[DFT (r2SCAN)] IrV₁₁ (space group Immm): mean Bader charge (V) = 0.21 e, mean Bader charge (Ir) = -2.29 e
[r2SCAN+rVV10] Ba₂MnTe₅Y (space group Cmc2₁): mean Bader charge (Ba) = 1.40 e, mean Bader charge (Y) = 1.85 e, mean Bader charge (Mn) = 0.88 e, mean Bader charge (Te) = -1.11 e
[r2SCAN+rVV10] C₇H₅I₂O₂Re (space group C2/m): mean Bader charge (Re) = 1.23 e, mean Bader charge (H) = 0.13 e, mean Bader charge (C) = 0.15 e, mean Bader charge (O) = -1.19 e, mean Bader charge (I) = -0.30 e
[r2SCAN+U] Ti2WO6 (space group C2/m): mean Bader charge (Ti) = 2.36 e, mean Bader charge (W) = 2.62 e, mean Bader charge (O) = -1.22 e
[r2SCAN+rVV10] AsBaCa₂Sb (space group P4mm): mean Bader charge (Ba) = 1.37 e, mean Bader charge (Ca) = 1.38 e, mean Bader charge (Sb) = -2.06 e, mean Bader charge (As) = -2.07 e
[DFT (r2SCAN)] AcBrH₂O₂ (space group P2₁/m): mean Bader charge (Ac) = 2.34 e, mean Bader charge (O) = -1.35 e, mean Bader charge (H) = 0.57 e, mean Bader charge (Br) = -0.77 e
[r2SCAN+rVV10] SSn (space group P4/nmm): mean Bader charge (Sn) = 1.04 e, mean Bader charge (S) = -1.04 e
[DFT (r2SCAN)] CuHf₂Pd (space group P4/mmm): mean Bader charge (Hf) = 1.43 e, mean Bader charge (Pd) = -1.59 e, mean Bader charge (Cu) = -1.27 e
[r2SCAN+rVV10] In₂SnTe (space group I4̄2d): mean Bader charge (In) = 0.45 e, mean Bader charge (Sn) = -0.23 e, mean Bader charge (Te) = -0.67 e
[DFT (r2SCAN)] AtHO₆Sr₂ (space group P1): mean Bader charge (Sr) = 1.67 e, mean Bader charge (At) = 3.23 e, mean Bader charge (O) = -1.20 e, mean Bader charge (H) = 0.62 e
[DFT (r2SCAN)] Sr4Pd2Ga3 (space group C2/m): mean Bader charge (Sr) = 1.13 e, mean Bader charge (Pd) = -1.24 e, mean Bader charge (Ga) = -0.68 e
[r2SCAN+rVV10] PuRb₂Se₆U (space group Fm3̄m): mean Bader charge (Rb) = 0.84 e, mean Bader charge (U) = 1.99 e, mean Bader charge (Pu) = 1.79 e, mean Bader charge (Se) = -0.91 e
[DFT (r2SCAN)] Ge2N3H (space group Cmc21): mean Bader charge (Ge) = 2.20 e, mean Bader charge (N) = -1.61 e, mean Bader charge (H) = 0.43 e
[r2SCAN+rVV10] IrS₂ (space group P1̄): mean Bader charge (Ir) = 0.62 e, mean Bader charge (S) = -0.31 e
[r2SCAN+rVV10] C₂₁H₁₄O₂S (space group P2₁): mean Bader charge (C) = 0.05 e, mean Bader charge (H) = 0.07 e, mean Bader charge (O) = -1.16 e, mean Bader charge (S) = 0.19 e
[r2SCAN+rVV10] Sn4GeSe6 (space group Cc): mean Bader charge (Sn) = 0.90 e, mean Bader charge (Ge) = 1.01 e, mean Bader charge (Se) = -0.77 e
[r2SCAN+rVV10] CuGaTe₃Zr (space group P2₁/m): mean Bader charge (Cu) = 0.13 e, mean Bader charge (Ga) = 0.51 e, mean Bader charge (Zr) = 1.74 e, mean Bader charge (Te) = -0.79 e
[r2SCAN+U] CrLaO₆Ti (space group P3̄1c): mean Bader charge (La) = 2.30 e, mean Bader charge (Cr) = 2.23 e, mean Bader charge (Ti) = 2.38 e, mean Bader charge (O) = -1.15 e
[r2SCAN+rVV10] GdGeKS₄ (space group P2₁): mean Bader charge (K) = 0.85 e, mean Bader charge (Gd) = 1.96 e, mean Bader charge (Ge) = 1.40 e, mean Bader charge (S) = -1.05 e
[r2SCAN+U] IrNiO₆Te (space group P3̄1c): mean Bader charge (Ni) = 1.43 e, mean Bader charge (Ir) = 1.82 e, mean Bader charge (Te) = 3.28 e, mean Bader charge (O) = -1.09 e
[r2SCAN+rVV10] ordered Cs₀.₅Rb₁.₅CuAs (space group Pm): mean Bader charge (Cs) = 0.67 e, mean Bader charge (Rb) = 0.72 e, mean Bader charge (Cu) = -0.14 e, mean Bader charge (As) = -1.28 e
[DFT (r2SCAN)] CrSe₃Zr (space group R3̄): mean Bader charge (Cr) = 1.20 e, mean Bader charge (Zr) = 1.93 e, mean Bader charge (Se) = -1.04 e
[r2SCAN+U] CuGe₂MgO₆ (space group C2/c): mean Bader charge (Cu) = 1.31 e, mean Bader charge (Mg) = 1.77 e, mean Bader charge (Ge) = 2.45 e, mean Bader charge (O) = -1.33 e
[DFT (r2SCAN)] TiPd9Sn2 (space group P4/mmm): mean Bader charge (Ti) = 1.60 e, mean Bader charge (Pd) = -0.37 e, mean Bader charge (Sn) = 0.86 e
[r2SCAN+U] O₁₂SnV₆ (space group R3̄): mean Bader charge (Sn) = 2.62 e, mean Bader charge (V) = 2.05 e, mean Bader charge (O) = -1.24 e
[DFT (r2SCAN)] CrFeV₂ (space group Fm3̄m): mean Bader charge (V) = 0.64 e, mean Bader charge (Cr) = -0.34 e, mean Bader charge (Fe) = -0.93 e
[DFT (r2SCAN)] AuGe₂LaRh (space group P4/nmm): mean Bader charge (La) = 1.62 e, mean Bader charge (Rh) = -0.92 e, mean Bader charge (Au) = -0.69 e, mean Bader charge (Ge) = -0.01 e
[DFT (r2SCAN)] S₆SnV₃ (space group P6₃22): mean Bader charge (Sn) = 1.19 e, mean Bader charge (V) = 1.46 e, mean Bader charge (S) = -0.93 e
[DFT (r2SCAN)] C₂MoSc₂ (space group C2/c): mean Bader charge (Sc) = 1.57 e, mean Bader charge (Mo) = 0.60 e, mean Bader charge (C) = -1.87 e
[DFT (r2SCAN)] CaCoGe₃ (space group I4mm): mean Bader charge (Ca) = 1.39 e, mean Bader charge (Co) = -0.47 e, mean Bader charge (Ge) = -0.31 e
[r2SCAN+U+rVV10] FeBrCl2 (space group Imma): mean Bader charge (Fe) = 1.57 e, mean Bader charge (Br) = -0.40 e, mean Bader charge (Cl) = -0.58 e
[DFT (r2SCAN)] ordered Ba₁.₅Sr₀.₅ZnWO₆ (space group R3m): mean Bader charge (Ba) = 1.60 e, mean Bader charge (Sr) = 1.67 e, mean Bader charge (Zn) = 1.40 e, mean Bader charge (W) = 3.09 e, mean Bader charge (O) = -1.29 e